Computed values

| crystal | symmetry | case | functional | remark | result |
|---|---|---|---|---|---|
| Co₆Cu | R-3m | -2% equibiaxial strain in (0001) | MEAM (force field) | - | energy relative to the unstrained cell 10.62 meV/atom; mean in-plane stress, positive in tension -7.917 GPa |
| W₃AlMo₂N₆ | Cm | under +0.75% shear between [001] and [010] | PET-MAD-S 1.6 (machine-learned potential) | - | energy relative to the unstrained cell 0.333 meV/atom; shear stress 1.441 GPa |
| BaSrHf₂O₆ | P4/mmm | +0.8% equibiaxial strain in (001) | PBE | - | energy relative to the unstrained cell 1.977 meV/atom; mean in-plane stress, positive in tension 2.835 GPa |
| Mo₆PtAl | Pm-3 | -3% [110] uniaxial strain | PET-OMat-S (machine-learned potential) | - | energy relative to the unstrained cell 9.587 meV/atom; uniaxial stress, positive in tension -6.668 GPa |
| SnTe | - | sheet, +0.75% uniaxial strain in its plane, at right angles to a shortest lattice vector | PET-OMat-S (machine-learned potential) | - | energy relative to the unstrained cell 0.211 meV/atom; uniaxial stress, positive in tension 0.172 N/m |
| PtSn4 | Ccce | +3% uniaxial strain along [001], other dimensions held | r2SCAN | doubtful: the k-mesh, or the interpolation on it, may be too coarse | energy relative to the unstrained cell 8.477 meV/atom; uniaxial stress, positive in tension 3.692 GPa |
| ZrTiSe₄ | P2/m | +3% equibiaxial strain in (100) | PBE+D3(BJ) | - | energy relative to the unstrained cell 14.78 meV/atom; mean in-plane stress, positive in tension 3.495 GPa |
| MnInAl | Fmmm | -0.8% equibiaxial strain in (010) | PET-OMat-S (machine-learned potential) | - | energy relative to the unstrained cell 1.683 meV/atom; mean in-plane stress, positive in tension -1.830 GPa |
| TiYAl₂O₆ | P-3m1 | under +2.25% shear between [1-100] and [0001] | PET-OMat-S (machine-learned potential) | - | energy relative to the unstrained cell 2.052 meV/atom; shear stress 2.664 GPa |
| RuPdNi₂Ge₄ | Pm | +1.5% equibiaxial strain in (100) | MACE-MPA-0 (machine-learned potential) | - | energy relative to the unstrained cell 3.148 meV/atom; mean in-plane stress, positive in tension 2.228 GPa |
| NbTi₃O₈ | C2/m | +2.4% biaxial strain in (100), no Poisson relaxation | r2SCAN | - | energy relative to the unstrained cell 19.45 meV/atom; mean in-plane stress, positive in tension 11.92 GPa |
| marcasite-type RuAs₂ | - | +1.5% [010] uniaxial strain | SevenNet-l3i5 (machine-learned potential) | - | energy relative to the unstrained cell 1.856 meV/atom; uniaxial stress, positive in tension 2.356 GPa |
| cubic BaTiO3 | Pm-3m | -3% biaxial strain in the (111) plane, other dimensions held | PBE | - | energy relative to the unstrained cell 33.16 meV/atom; mean in-plane stress, positive in tension -14.11 GPa |
| Si₄Ge₃Sn | Pm | -1% equibiaxial strain in (001) | PBEsol | - | energy relative to the unstrained cell 2.434 meV/atom; mean in-plane stress, positive in tension -1.661 GPa |
| Ga₂NAs | P-4m2 | under +2.25% shear between [001] and [110] | PBE+D3 | - | energy relative to the unstrained cell 1.783 meV/atom; shear stress 1.482 GPa |
| rutile SnO₂ | P4₂/mnm | +1.6% equibiaxial strain in (001) | PBEsol | - | energy relative to the unstrained cell 5.026 meV/atom; mean in-plane stress, positive in tension 4.344 GPa |
| BiSbSeTe₂ | C2/m | +1.6% biaxial strain in (100), no Poisson relaxation | rev-vdW-DF2 | - | energy relative to the unstrained cell 4.140 meV/atom; mean in-plane stress, positive in tension 1.416 GPa |
| SrCaZrTiO₆ | I-4 | -1% [100] uniaxial strain | PET-MAD-S 1.6+D3(BJ) (machine-learned potential) | - | energy relative to the unstrained cell 0.837 meV/atom; uniaxial stress, positive in tension -2.186 GPa |
| RbGeBrI2 | Cm | +3.6% uniaxial strain along [001] | PET-OMat-S (machine-learned potential) | - | energy relative to the unstrained cell 1.617 meV/atom; uniaxial stress, positive in tension 0.298 GPa |
| SnSi2O6 | C222 | -1.5% biaxial strain in the (100) plane | rigid-ion Morse (force field) | - | energy relative to the unstrained cell 3.479 meV/atom; mean in-plane stress, positive in tension -2.197 GPa |
| ScGaN₂ | C2/m | +3% equibiaxial strain in (001) | PBE | - | energy relative to the unstrained cell 18.14 meV/atom; mean in-plane stress, positive in tension 8.661 GPa |
| 24R-SiC | - | -0.75% equibiaxial strain in (0001) | Tersoff (force field) | - | energy relative to the unstrained cell 2.193 meV/atom; mean in-plane stress, positive in tension -4.713 GPa |
| anatase TiO₂ | - | +3% biaxial strain in (001), no Poisson relaxation | GFN1-xTB (tight binding) | - | energy relative to the unstrained cell 18.56 meV/atom; mean in-plane stress, positive in tension 8.887 GPa |
| PtPd2NiSi4 | P4mm | -3.6% biaxial strain in the (001) plane | PBEsol | - | energy relative to the unstrained cell 33.16 meV/atom; mean in-plane stress, positive in tension -10.41 GPa |
| Ba3SnTi2O9 | P4/mmm | -1.6% uniaxial strain along [001] | PET-OMat-S (machine-learned potential) | - | energy relative to the unstrained cell 2.491 meV/atom; uniaxial stress, positive in tension -3.720 GPa |
| In₅P₄As | I-4m2 | +1.5% equibiaxial strain in (001) | PBE+D4 | - | energy relative to the unstrained cell 2.938 meV/atom; mean in-plane stress, positive in tension 1.169 GPa |
| SnSiGe2O8 | P-1 | +1% biaxial strain in the (001) plane, other dimensions held | rigid-ion Morse (force field) | - | energy relative to the unstrained cell 3.729 meV/atom; mean in-plane stress, positive in tension 5.985 GPa |
| Cd₂STe | P-4m2 | +1.5% biaxial strain in (110), no Poisson relaxation | PET-OMat-S (machine-learned potential) | - | energy relative to the unstrained cell 3.741 meV/atom; mean in-plane stress, positive in tension 1.246 GPa |
| CoPd3Cu2Sn6 | P-3m1 | -2% uniaxial strain along [0001] | PBEsol | - | energy relative to the unstrained cell 2.862 meV/atom; uniaxial stress, positive in tension -2.811 GPa |
| Ga₅P₂As₂Sb | R3m | -3% equibiaxial strain in (0001) | PBE | - | energy relative to the unstrained cell 20.59 meV/atom; mean in-plane stress, positive in tension -4.602 GPa |
| Ba₂ZrTiO₆ | Pmm2 | +3% biaxial strain in (001), no Poisson relaxation | rigid-ion Morse (force field) | doubtful | energy relative to the unstrained cell 28.72 meV/atom; mean in-plane stress, positive in tension 10.14 GPa |
| HfZrO₄ | P2₁/m | -1% equibiaxial strain in (010) | PET-MAD-S 1.6 (machine-learned potential) | - | energy relative to the unstrained cell 2.172 meV/atom; mean in-plane stress, positive in tension -3.200 GPa |